First-principles data

With PBEsol on HSE06 geometries, we obtain for substitutional Fe in Ge (germanium) (at the measured lattice, charge -2, spin 2, about D2d symmetry, nucleus: Ge with 1 Fe at 2.40 Å and 3 Ge at 2.44 to 2.45 Å, 2.4 Å from the atom with the most spin, mean of 4 alike) (remark: another electronic state than HSE06's; the isotropic part lacks core polarization) an isotropic hyperfine coupling A$_{iso}$ of the ⁷³Ge nucleus of -4.67 MHz and an anisotropic ⁷³Ge hyperfine coupling constant b (A∥ = a + 2b) of -0.31 MHz.
Calculations on interstitial W in Si2CN4 (Aea2) with r²SCAN with HSE06 band edges (remark: a lower state may be missing; spin-orbit coupling matters here, and is left out; less sure for a partly filled d or f shell; an unsure finite-size correction; the host's gap may be too narrow) yield a charge-state transition level (2+/+) referenced to the VBM of 1.10 eV and a charge-state transition level (2+/+) under the CBM of 4.67 eV.